Computed values

| Formula | Case | Method | Remark | Result |
|---|---|---|---|---|
| wurtzite Al$_{0.67}$Sc$_{0.33}$N doped with 12.5% In on the cation sites | zero stress, one Al$_{26}$Sc$_{16}$In$_{6}$N$_{48}$ SQS supercell, best unconstrained minimum-energy path found for switching 48 f.u. | HSE06 on r2SCAN+rVV10 geometries | not checked against measurements | barrier height for polarization switching 74.3 meV per formula unit |
| titanium-doped HfO$_{2}$ in the polar Pca2_1 phase, Ti on 25% of cation sites | 0 GPa, one Hf$_{24}$Ti$_{8}$O$_{64}$ quasirandom supercell, spatially uniform +P to −P switching, tetragonal pathway | HSE06 on r2SCAN+rVV10 geometries | not checked against measurements; the tetragonal structure is no minimum here, so the path may pass by others | barrier height for polarization switching 32.6 meV per formula unit |
| Pca2₁ Hf$_{0.5}$Zr$_{0.5}$O$_{2}$ with 6.25% Ga on cation sites, compensated by vacancies on 1.56% of O sites | (111) thin film, in-plane biaxial strain +1%, one Hf$_{15}$Zr$_{15}$Ga$_{2}$O$_{63}$ quasirandom supercell, homogeneous ferroelectric switching along the polar/spacer layer-exchange path | r²SCAN | not checked against measurements | barrier height for polarization switching 39.5 meV per formula unit; energy of the polarization-reversed state with respect to the starting state, for a fixed dopant arrangement 22.8 meV per formula unit; spontaneous polarization P$_{s}$ (half the switched charge along c) 40.4 μC/cm² |
| germanium-doped Hf$_{0.5}$Zr$_{0.5}$O$_{2}$ in the polar Pca2_1 phase, Ge on 6.25% of cation sites | zero pressure, single Hf$_{15}$Zr$_{15}$Ge$_{2}$O$_{64}$ SQS realization, uniform (no nucleation or domain walls) switching via Pbcm with through-plane O displacement past the cations | r²SCAN | not checked against measurements | barrier height for polarization switching 176.3 meV per formula unit; energy of the polarization-reversed state with respect to the starting state, for a fixed dopant arrangement 0.1 meV per formula unit; spontaneous polarization P$_{s}$ (half the switched charge along c) 79.2 μC/cm² |
| Pca2₁ Hf$_{0.5}$Zr$_{0.5}$O$_{2}$ with 6.25% Al on cation sites, compensated by vacancies on 1.56% of O sites | (001) thin film, in-plane biaxial strain -1%, one Hf$_{15}$Zr$_{15}$Al$_{2}$O$_{63}$ quasirandom supercell, homogeneous ferroelectric switching along the polar/spacer layer-exchange path | GGA-PBEsol | not checked against measurements | barrier height for polarization switching 38.8 meV per formula unit; energy of the polarization-reversed state with respect to the starting state, for a fixed dopant arrangement 26.0 meV per formula unit; spontaneous polarization P$_{s}$ (half the switched charge along c) 46.2 μC/cm² |
| Pca2₁ ZrO$_{2}$ with 3.12% Mg on cation sites, compensated by vacancies on 1.56% of O sites | (111) film, +1% biaxial strain, Zr$_{31}$MgO$_{63}$ SQS cell, homogeneous polarization switching via Pbcm with O crossing the cation planes | r²SCAN | not checked against measurements | barrier height for polarization switching 143.8 meV per formula unit; energy of the polarization-reversed state with respect to the starting state, for a fixed dopant arrangement -0.8 meV per formula unit; spontaneous polarization P$_{s}$ (half the switched charge along c) 68.9 μC/cm² |
| Pca2_1 Hf$_{0.5}$Zr$_{0.5}$O$_{2}$:(Y,Gd) with 3.12% Y and 3.12% Gd on the cation sublattice and 1.56% charge-compensating V_O on the O sublattice | fully relaxed at zero stress, one Hf$_{15}$Zr$_{15}$YGdO$_{63}$ special quasirandom structure, uniform switching path that exchanges the polar and spacer layers | GGA-PBEsol | not checked against measurements | barrier height for polarization switching 46.0 meV per formula unit; energy of the polarization-reversed state with respect to the starting state, for a fixed dopant arrangement 16.8 meV per formula unit; spontaneous polarization P$_{s}$ (half the switched charge along c) 48.9 μC/cm² |
| wurtzite GaN doped with 4.17% B on the cation sites | (0001) film, -3% biaxial strain, one Ga$_{46}$B$_{2}$N$_{48}$ SQS, lowest-barrier unconstrained switching path found, 48 f.u. | HSE06 on r2SCAN+rVV10 geometries | not checked against measurements | barrier height for polarization switching 119.8 meV per formula unit |
| Hf$_{0.5}$Zr$_{0.5}$O$_{2}$ doped with 12.5% Nb (cation-site basis) in the polar orthorhombic Pca2_1 phase, with 3.12% cation vacancies (cation-site basis) as charge compensation | fully relaxed at zero stress, one Zr$_{14}$Hf$_{13}$Nb$_{4}$O$_{64}$ special quasirandom structure, uniform switching path that exchanges the polar and spacer layers | LDA | not checked against measurements | barrier height for polarization switching 59.4 meV per formula unit; energy of the polarization-reversed state with respect to the starting state, for a fixed dopant arrangement 7.8 meV per formula unit; spontaneous polarization P$_{s}$ (half the switched charge along c) 59.9 μC/cm² |
| polar orthorhombic (Pca21) Hf0.5Zr0.5O2 with Ga on 3.12% of the cation sites and Ta on 3.12% of the cation sites | stress-free, one quasi-random Hf15Zr15GaTaO64 cell, uniform polarization reversal with the polar and spacer layers swapping roles | GGA-PBEsol | not checked against measurements; another path to the same state is lower | barrier height for polarization switching 76.4 meV per formula unit |
| Zn and Ta co-doped wurtzite GaN (8.33% and 4.17% of cation sites, respectively) | zero pressure, single Ga$_{42}$Zn$_{4}$Ta$_{2}$N$_{48}$ SQS realization, uniform (no nucleation or domain walls) switching through the layered hexagonal structure | LDA | not checked against measurements | barrier height for polarization switching 409.9 meV per formula unit; energy of the polarization-reversed state with respect to the starting state, for a fixed dopant arrangement 2.1 meV per formula unit; spontaneous polarization P$_{s}$ (half the switched charge along c) 134.7 μC/cm² |
| wurtzite AlN doped with 16.7% In on the cation sites | (0001) film, +3% biaxial strain, Al$_{40}$In$_{8}$N$_{48}$ SQS cell, homogeneous polarization switching via the h-BN-like structure | r²SCAN | not checked against measurements | barrier height for polarization switching 309.0 meV per formula unit; energy of the polarization-reversed state with respect to the starting state, for a fixed dopant arrangement 0.1 meV per formula unit; spontaneous polarization P$_{s}$ (half the switched charge along c) 116.9 μC/cm² |
| ZrO$_{2}$ (polar orthorhombic, No. 29) doped with Gd and Nb on 6.25% and 6.25% of the cation sites respectively | zero pressure, single Zr$_{28}$Gd$_{2}$Nb$_{2}$O$_{64}$ SQS realization, uniform (no nucleation or domain walls) switching via Pbcm with through-plane O displacement past the cations | GGA-PBEsol | not checked against measurements | barrier height for polarization switching 124.9 meV per formula unit; energy of the polarization-reversed state with respect to the starting state, for a fixed dopant arrangement 0.7 meV per formula unit; spontaneous polarization P$_{s}$ (half the switched charge along c) 66.3 μC/cm² |
| carbon-doped ZrO$_{2}$ in the polar Pca2_1 phase, C on 3.12% of cation sites | fully relaxed at zero stress, one Zr$_{31}$CO$_{64}$ special quasirandom structure, uniform switching path that exchanges the polar and spacer layers | GGA-PBEsol | not checked against measurements | barrier height for polarization switching 69.3 meV per formula unit; energy of the polarization-reversed state with respect to the starting state, for a fixed dopant arrangement 56.0 meV per formula unit; spontaneous polarization P$_{s}$ (half the switched charge along c) 47.4 μC/cm² |
| polar orthorhombic (Pca21) Hf$_{0.5}$Zr$_{0.5}$O$_{2}$ with Ta on 3.12% of the cation sites and N on 1.56% of the anion sites | 0 GPa, one Zr$_{16}$Hf$_{15}$TaO$_{63}$N quasirandom supercell, spatially uniform +P to −P switching, tetragonal pathway | r2SCAN+rVV10 | not checked against measurements | barrier height for polarization switching 60.3 meV per formula unit; energy of the polarization-reversed state with respect to the starting state, for a fixed dopant arrangement -0.2 meV per formula unit; spontaneous polarization P$_{s}$ (half the switched charge along c) 53.5 μC/cm² |
| cerium-doped HfO$_{2}$ in the polar Pca2_1 phase, Ce on 6.25% of cation sites | (111) thin film, in-plane biaxial strain -2%, one Hf$_{30}$Ce$_{2}$O$_{64}$ quasirandom supercell, homogeneous ferroelectric switching along the polar/spacer layer-exchange path | r2SCAN+rVV10 | not checked against measurements | barrier height for polarization switching 54.1 meV per formula unit; energy of the polarization-reversed state with respect to the starting state, for a fixed dopant arrangement 0.0 meV per formula unit; spontaneous polarization P$_{s}$ (half the switched charge along c) 54.7 μC/cm²; P$_{s}$ (⊥ film plane) 32.6 μC/cm² |
| Pca2₁ HfO$_{2}$ with 9.38% Be on cation sites, compensated by vacancies on 4.69% of O sites | zero stress, one Hf$_{29}$Be$_{3}$O$_{61}$ SQS supercell, best unconstrained minimum-energy path found for switching 32 f.u. | r2SCAN+rVV10 | not checked against measurements; the polar phase is strongly distorted; a more distorted form of the stress-free polar phase is lower | barrier height for polarization switching 41.0 meV per formula unit |
| polar orthorhombic (Pca21) Hf0.5Zr0.5O2 with Ce on 6.25% of the cation sites | (111) film at +2% biaxial strain, one quasi-random Hf15Zr15Ce2O64 cell, uniform polarization reversal through the tetragonal structure | r²SCAN | not checked against measurements; the tetragonal structure is distorted | barrier height for polarization switching 33.5 meV per formula unit; energy of the polarization-reversed state with respect to the starting state, for a fixed dopant arrangement -4.5 meV per formula unit; spontaneous polarization P$_{s}$ (half the switched charge along c) 43.2 μC/cm² |
| Pca2₁ HfO$_{2}$ with 3.12% Ba on cation sites, compensated by vacancies on 1.56% of O sites | (001) thin film, in-plane biaxial strain -3%, one Hf$_{31}$BaO$_{63}$ quasirandom supercell, homogeneous ferroelectric switching along the polar/spacer layer-exchange path | GGA-PBEsol | not checked against measurements | barrier height for polarization switching 97.9 meV per formula unit; energy of the polarization-reversed state with respect to the starting state, for a fixed dopant arrangement 41.0 meV per formula unit; spontaneous polarization P$_{s}$ (half the switched charge along c) 58.8 μC/cm² |
| wurtzite GaN with In on 33.3% of the cation sites | (0001) film at -2% biaxial strain, one quasi-random Ga32In16N48 cell, uniform polarization reversal through the layered hexagonal structure | LDA | not checked against measurements | barrier height for polarization switching 613.7 meV per formula unit; energy of the polarization-reversed state with respect to the starting state, for a fixed dopant arrangement 0.1 meV per formula unit; spontaneous polarization P$_{s}$ (half the switched charge along c) 135.3 μC/cm² |
| orthorhombic Pca2_1 Hf$_{0.5}$Zr$_{0.5}$O$_{2}$:Y (6.25% of cation sites) with compensating vacancies on 1.56% and additional uncompensated vacancies on 3.12% of the O sites | fully relaxed at zero stress, one Hf$_{15}$Zr$_{15}$Y$_{2}$O$_{61}$ special quasirandom structure, uniform switching path that exchanges the polar and spacer layers | HSE06 on r2SCAN+rVV10 geometries | not checked against measurements; the saddle didn't fully converge; an electronic state is unsure | barrier height for polarization switching 38.5 meV per formula unit |
| noncentrosymmetric orthorhombic Pca2₁ polymorph of ZrO$_{2}$ | biaxial strain +2% in the (001) film plane, domain-wall-free switching through Pbcm with oxygen anions penetrating the cation planes | r2SCAN+rVV10 | not checked against measurements | barrier height for polarization switching 137.0 meV per formula unit; spontaneous polarization P$_{s}$ (half the switched charge along c) 70.0 μC/cm² |
| Pca2₁ ZrO$_{2}$ with 6.25% Y on cation sites, compensated by vacancies on 1.56% of O sites | biaxially strained (+1%) (001) film, single Zr$_{30}$Y$_{2}$O$_{63}$ SQS, coherent polarization reversal through the tetragonal structure | HSE06 on r2SCAN+rVV10 geometries | not checked against measurements; the tetragonal structure is no minimum here, so the path may pass by others | barrier height for polarization switching 34.6 meV per formula unit |
| layered Y-doped Pca2₁ ZrO$_{2}$, Y on 12.5% of cation sites filling adjacent cation planes ⊥ b in turn, with compensating vacancies on 3.12% of O sites | Zr$_{28}$Y$_{4}$O$_{62}$ cell relaxed to zero stress, spatially uniform P reversal passing through the tetragonal configuration | r²SCAN | not checked against measurements; the polar phase is strongly distorted; includes an atom's hop to another site | barrier height for polarization switching 12.6 meV per formula unit; energy of the polarization-reversed state with respect to the starting state, for a fixed dopant arrangement 0.0 meV per formula unit |